Calculated properties

LDA gives Sr₂AgGa (space group #225) a theoretical band gap of 0.00 eV. HSE06 predicts that W2Nb2GeSi7 (space group P4mm) has a theoretical band gap of 0.00 eV. PBEsol gives HgAlSBr (space group P3m1) a theoretical band gap of 1.45 eV. SCAN+rVV10 predicts that MgHgZnTe₃ (space group #44) has a theoretical band gap of 0.91 eV. HISS gives Zn2SnSiAs4 (space group I-42m) (+0.8% biaxial strain in the (001) plane) a theoretical band gap of 1.06 eV. HSE06+D3(BJ) predicts that WSeTe (space group #12) (-3% biaxial strain in the (100) plane, other dimensions held) has a theoretical band gap of 0.00 eV. AM05 predicts that InAl₄P₄As (space group #160) has a theoretical band gap of 1.22 eV. WC gives TiNiCo₅ (space group #123) a theoretical band gap of 0.00 eV. HSE06 predicts that Hf₃TaPd₂ (space group #99) (on the lattice of Hf3ZrPd2) has a theoretical band gap of 0.00 eV. r²SCAN+rVV10 predicts that Fr₂NaTl₃Cl₆ (space group #38) has a theoretical band gap of 3.30 eV. HSE06 gives NbCoGa₂ (space group #123) a theoretical band gap of 0.00 eV. HSE06 gives SrCuInSe3 (space group P21/m) a theoretical band gap of 1.10 eV. sX-LDA gives AgBaOH (space group #129) a theoretical band gap of 0.00 eV. HSE06 predicts that Ba2Cu2CoO2Se2 (space group I4/mmm) has a theoretical band gap of 0.00 eV. GFN1-xTB (tight binding) predicts that GeSi₂ (space group #119) (-1.2% uniaxial strain along [001]) has a theoretical band gap of 0.34 eV. PBEsol predicts that AlSnO₃ (space group #162) has a theoretical band gap of 1.99 eV. HSEsol predicts that AlCu (space group P6/mmm) (+2.4% uniaxial strain along [1-100], other dimensions held) has a theoretical band gap of 0.00 eV. Experimentally, unstrained AlCu (C2/m) has a band gap of 0 eV (metallic, no gap). PBEsol+D3(BJ) predicts that CaZn7O8 (space group P3m1) has a theoretical band gap of 1.23 eV. HSE06 predicts that SbTe₅ (space group #10) (+3% biaxial strain in the (001) plane) has a theoretical band gap of 0.00 eV. PBEsol+U gives Cu2HgSiSe4 (space group I-42m) a theoretical band gap of 0.43 eV. DD-r²SCANH predicts that Al3Sb2As (space group Cm) has a theoretical band gap of 1.44 eV. mBEEF predicts that Cu₄Sn (space group #87) has a theoretical band gap of 0.00 eV. LDA gives Rb₄HClBr₂ (space group #10) (-2% uniaxial strain along [001]) a theoretical band gap of 3.16 eV. PBEsol predicts that MgCdZn₂S₄ (space group #8) (+1.6% biaxial strain in the (001) plane) has a theoretical band gap of 1.84 eV.